Pd5Ge (C2/m) by r2SCAN meta-GGA → unscreened plasma energy of free electrons 5.29 eV, least unscreened plasma energy over polarisations 4.62 eV, plasmonic quality −ε1/ε2 at 633 nm 0.41, sunlight absorbed by an opaque piece 35 %, daylight through a 10 nm film 27 %, width of hyperbolic range 0.00 eV